formula, space group, theory, remark, mixing energy relative to ScSeO3F and LuSeO3F in the P21/m structure [meV per atom]
F2 Lu1 O6 Sc1 Se2, Pm, HSE06, doubtful: the cell and its end members may not have kept one structure, 13.67